Q: What does TASK give for a regular Si atom (as a self-trapping site) near the interface of nitrided SiO2 on Si(001) (at a depth of 2.8 Å in amorphous SiO2 from interface 1, with 2 N and 2 O nearest neighbors) (remark: one site in one model; shallow levels aren't counted)?
A: The most stable charge state over the full Si bandgap is 0.00 e.

Task: estimate the RPBE + transition-state theory with a kT/h prefactor result for a Si dangling bond (backed by two Si and one Ge, a centre of the Pb family) near the interface of SiO2 on Si0.5Ge0.5(001) strained to Si (0.9 Å into the Si0.5Ge0.5 from interface 1, total charge 0, reaction: Si-H + H′2 → Si-H′ + HH′) (remark: one path at one site in one model; the same calculation in HSE06 missed its lab check).
Answer: log10(k_forward [s⁻¹]), ZPE included, at 125 °C -16.9 and log10(k_forward [s⁻¹]), ZPE included, at 400 °C -4.5

Task: estimate the HSE06 result for Ca on Ga's site next to Sc on Ga's site in wurtzite GaN (P63mc) (charge +1, spin 1, about Cs symmetry, nucleus: Ga with 4 N at 1.93 to 1.96 Å, 1.96 Å from the atom with the most spin, mean of 2 alike) (remark: the isotropic part lacks core polarization).
Answer: gallium-69 hyperfine parameter along the principal axis of weakest coupling -48.2 MHz, intermediate-magnitude principal value of the ⁶⁹Ga hyperfine tensor -50.4 MHz and ⁶⁹Ga A-tensor eigenvalue of largest magnitude -51.6 MHz

Task: estimate the r2SCAN+rVV10 result for cation–anion codoped Pca2₁ HfO2 (Y on 3.12% of cation sites, H on 1.56% of anion sites) (zero stress, one Hf31YO63H special quasirandom structure (SQS)).
Answer: ECN(Y) 6.9, mean bond length around Y 2.247 Å, ECN(Hf) 6.8, mean bond length around Hf 2.131 Å, ECN(O) 3.4 and mean bond length around O 2.132 Å

Task: estimate the HSE06-D3(BJ)//r2SCAN+rVV10 result for the reaction O-SiH(NMe2)2* + OH → O-SiH(NMe2)(NMeCH2)* + H2O (hydrogen abstraction by a radical; following O-H* + SiH(NMe2)3 → O-SiH(NMe2)2* + HNMe2; the grafted Si is bonded to one O of the surface) on α-cristobalite SiO2(101) slab with 4.9 single Si–OH groups per square nanometer of surface (simulation box cross-sectional area: 1.63 nm2).
Answer: theoretical band gap of the thin slab before the reaction step (surface states included) 5.27 eV, highest occupied level of the slab relative to the vacuum level before the reaction -6.13 eV, lowest unoccupied energy level of the starting slab with respect to vacuum -0.86 eV, theoretical thin-slab band gap including surface states after the reaction and removal of any gaseous product 2.98 eV, ε_HOMO of the product slab relative to the vacuum level after removal of any volatile product -4.12 eV and position of the reacted slab's lowest empty electronic state relative to E_vac after release of any product gas -1.14 eV

Q: What does PBE0-D3(BJ)/SMD//B3LYP-D4 give for F⁻-assisted hydrolysis of the Si–O bond in Si(OSiH3)3-OH (SiO2 cluster model) in aqueous solution (explicit solvation by 3 further H2O, 1 mol dm⁻³ etchant, by an associative mechanism) (remark: this method missed its lab check)?
A: The Gibbs free energy of the reactant complex relative to the separated reactants at 25 °C is 15.7 kJ/mol, the first transition-state Gibbs energy referenced to infinitely separated reactants (silicon–oxygen bond formation and 2 hydrogen transfers, 25 °C) is 69.8 kJ/mol, the relative free energy ΔG of the adduct IM1 at 25 °C (separated reactants taken as zero) is 59.1 kJ/mol, the TS2 free energy vs. free reactants (2 H transfers, 25 °C) is 65.6 kJ/mol, the free energy of intermediate 2 (an adduct) with respect to the isolated reactants at 25 °C is 58.1 kJ/mol and the TS3 free energy vs. free reactants (Si-O bond rupture, 25 °C) is 59.9 kJ/mol.

Task: estimate the r2SCAN on r2SCAN+rVV10 geometries result for the reaction Si-O + NH3 → Si-NH2 + H-O of one molecule with one Si-O bond in La2Si2O7 with an amorphous structure (one bond selected for low product energy, r = 1.64 Å, CN(attacked Si) = 4 O, CN(leaving O) = 1 Si + 2 La, angles to the bond at the leaving atom 86° and 165°) (remark: not checked against measurements; a learned potential made the glass; other bonds change too; the search is unsure in glasses with a metal).
Answer: ΔE(free molecule + empty glass → pre-reaction complex) -0.85 eV

Q: What does HSE06 on r2SCAN geometries give for a Zn atom (bonded to 5 O; 3.16 Å from the defect) at an O vacancy holding one H (charge -1; as H on metal; the missing O was bonded to 3 In; nearest metals In at 1.9 Å, In at 2.2 Å, In at 2.2 Å, Zn at 3.5 Å and Zn at 3.5 Å) in a-InGaZnO (In:Ga:Zn = 3:1:2) (remark: such values missed their lab check; a learned potential made the glass; it may ionize in a larger cell; metals trap two of the electrons, and in HSE06 such forms are almost never as stable as charge +1; includes a lasting rearrangement of the glass; the sign means little, as η is near 1)?
A: The ⁶⁷Zn NMR quadrupolar coupling parameter C_Q is 7.3 MHz.

Task: estimate the HSE06-D3(BJ)//r2SCAN+rVV10 with a ωB97M-V cluster correction result for the etch step (*Si)GeF3 → *SiF + GeF2(g) (GeF2 leaving) on H-terminated Si(111) (one H per surface Si atom) (simulation box with 1.15 nm² in-plane area) (remark: r2SCAN+rVV10 missed its lab check on barriers).
Answer: Ea 1.17 eV

Task: estimate the r2SCAN+rVV10 result for tetragonal (P42/nmc) Hf0.5Zr0.5O2 with Tb on 6.25% of the cation sites and compensating vacancies on 1.56% of the O sites (stress-free, one quasi-random Hf15Zr15Tb2O63 cell).
Answer: ECN(O) 3.4 and mean bond length around O 2.159 Å

Task: estimate the r2SCAN on HSE06 geometries result for a rhodium substitutional on aluminum (Rh_{Al}) in sapphire (Al2O3) (charge -2, spin 1, about C3 symmetry, nucleus: O with 3 Al at 1.78 to 1.91 Å and 1 Rh at 2.27 Å, 2.27 Å from the atom with the most spin, mean of 3 alike) (remark: in a test radical the isotropic part was over 25% off the all-electron value).
Answer: Fermi contact hyperfine coupling a_iso of ¹⁷O -33.7 MHz and anisotropic ¹⁷O hyperfine coupling constant b (A∥ = a + 2b) -5.77 MHz

Q: What does LAK on r2SCAN geometries give for heavily Bi-doped Si3Ge (P-4m2) with 1.56% substitution on the Ge sublattice (1.9×10²⁰ cm⁻³) (ordered alloy, neutral dopants in a periodic supercell, undoped r2SCAN lattice parameters, without SOC) (remark: the same calculation in HSE06 missed its lab check)?
A: The optical mass for the same number of electrons added to the frozen bands of the undoped host is 0.443 m_e and the bare plasma frequency ωp of the pristine host under rigid-band n-type doping to the same carrier density is 0.766 eV.

Task: estimate the r2SCAN+rVV10 result for the ligand transfer F* + Ga(CH3)3 → CH3* + GaF(CH3)2, which hands CH3 to a top Zr atom (originally bonded to 6 F) on β-ZrF4 (-111) surface (periodic surface cell, 1.80 nm² in area) (remark: this method missed its lab check on barriers; a higher saddle may lie on the way; a lower path may exist).
Answer: activation energy from the adsorbed state 0.40 eV, ΔETS (relative to the separated reactants) -0.22 eV and reverse activation energy from the adsorbed products 0.42 eV

Task: estimate the ωB97M-V/SMD//B3LYP-D4 result for NH2O⁻ attack in aqueous solution that breaks the Si–Si bond of SiH(OH)-Si on a (100)-type edge of a ten-atom silicon cage passivated with hydrogen (explicit solvation by 3 further H2O, 1 mol dm⁻³ etchant, by an associative mechanism) (remark: this method missed its lab check).
Answer: in vacuo electronic energy contribution to the free energy of activation at 25 °C 41.2 kJ/mol, solvation part of ΔG_act (continuum model, T = 25 °C) 5.6 kJ/mol, zero-point correction to the Gibbs free energy barrier at 25 °C -6.2 kJ/mol, thermal contribution to the activation enthalpy (excluding zero-point energy) at 25 °C -1.4 kJ/mol and entropic barrier −TΔS‡ at 25 °C 3.4 kJ/mol

Q: What does PBEsol + spin-orbit coupling + Landauer transport give for H at the Σ5(001) twist GB in fcc Ir (interstitial segregant, 2.71 atoms/nm² of boundary) (remark: the same calculation in r2SCAN missed its lab check on pure metals' clean boundaries; may not be converged)?
A: The excess specific resistance relative to the clean boundary is 0.026 fΩ m², the area-specific resistance is 0.638 fΩ m², the mean electron reflection probability is 55.1 % and the ballistic Landauer conductance per unit area is 0.8633 ×10¹⁵ S/m².

Task: estimate the RPBE//r2SCAN+rVV10 result for the removal of one surface atom as GeF(g) on Ge(100)-(2×1):Cl (one Cl on each dimer atom) with 3.1 Cl per nm² replaced by F (periodic surface cell, 1.28 nm² in area) (remark: not checked against measurements; an upper bound).
Answer: removal energy at the easiest site found, with any ligands taken from the surface 3.20 eV

Q: What does ωB97M-V//ωB97X-D3(BJ) give for the gas-phase dissociative electron attachment e⁻ + GeMe3(NiPr2) → GeMe2(NiPr2) + CH3⁻ (remark: not checked against measurements)?
A: The thermodynamic threshold energy at 0 K is 3.23 eV.

Q: What does r²SCAN give for the germanium-phosphorus pair (Ge_{Si}–P_{Si}) in 4H-SiC (P6_3mc) (4H polytype, charge +1, on the Si site with 4 C at 1.89 to 1.90 Å and the Si site with 4 C at 1.88 to 1.89 Å, atom: C with 1 P at 1.81 Å, 2 Si at 1.91 Å and 1 Ge at 1.99 Å, 1.8 Å from the defect)?
A: The net Bader charge on C in the ground state is -2.26 e and the change in C Bader charge relative to the perfect crystal is 0.51 e.

Q: What does TASK on r2SCAN geometries give for rutile GeO2 (P42/mnm) with Nb on 4.17% of the Ge sites (1.5×10²¹ cm⁻³) (periodic array of neutral dopants, at the undoped r2SCAN lattice, no spin-orbit coupling) (remark: not checked against measurements)?
A: The ε̄_d(min) − EV of the Nb d level in the conduction band, minority spin is 5.15 eV, the lower edge of the minority-spin Nb d resonance in the conduction band relative to the valence band maximum is 4.77 eV, the E_top(Nb d, minority spin, in CB) − E_VBM is 5.45 eV, the occupancy of the minority-spin Nb d level in the conduction band is 0.0 % and the fraction on the niobium atom of the minority-spin Nb d level in the conduction band is 69 %.

Task: estimate the r2SCAN+rVV10 result for a surface F atom (bonded to Hf; 0.5 Å below the adsorbate-free surface's top heavy atom; one of 2 alike) beside reacted SF4 (split into F3S (with no bond to the surface) and F (on Hf)) on fluorinated (-111) face of monoclinic-phase HfO2 carrying 18.3 fluorine atoms per square nanometer (adsorbed at a surface density of 0.76 × 10¹⁴ per cm²) (remark: the surface is metastable, as it has a lower form; other products may be lower).
Answer: bond length d(F-Hf) 1.91 Å

Task: estimate the r2SCAN on HSE06 geometries result for the magnesium-oxygen pair (Mg_{C}–O_{C}) in C (Fd-3m) (charge +2, spin 1, about C3v symmetry, nucleus: C with 4 C at 1.49 to 1.55 Å, 1.49 Å from the atom with the most spin, mean of 6 alike) (remark: in a test radical the isotropic part was over 25% off the all-electron value).
Answer: isotropic ¹³C hyperfine coupling constant -5.82 MHz and ¹³C anisotropic hyperfine parameter b (A∥ = a + 2b) 1.57 MHz

Q: What does HISS give for N on O's site next to Zn on Ga's site in InGaZnO4 (P2/m) (with its cations ordered, on the O site with 2 Ga + 2 Zn neighbours at a mean 1.99 Å, net spin 2 μB at charge +2 and 1 μB at charge +1, in a metastable form at charge +2) (remark: one charge is never the lowest (negative U))?
A: The generalised configuration coordinate offset ΔQ between the +2 and +1 charge states is 4.51 amu^½ Å and the largest atom displacement on changing charge state, +2/+1 is 0.36 Å.

Q: What does ωB97M-V/SMD//B3LYP-D4 give for the intermediate in the aqueous cleavage of the Ge-Ge bond of Ge(GeH3)3-GeH3 (a cluster model of germanium) by water (helped by H3PO4) (3 further explicit waters, etchant at 1 mol/L, direct path with no adduct; at this point: with the bond broken and a new group on the center)?
A: The central Ge atomic charge (IAO) is 0.38 e, the IAO partial charge of the leaving germanium atom is -0.32 e and the Wiberg bond index of the newly formed Ge–O bond is 0.57.

Q: What does r2SCAN-D4//ωB97X-D3(BJ) give for gaseous Co(SiH3)(CO)⁺ (doublet, rearranged, cation of: carbonyl(silyl)cobalt)?
A: The electronic energy of the quartet relative to the doublet is 0.48 eV.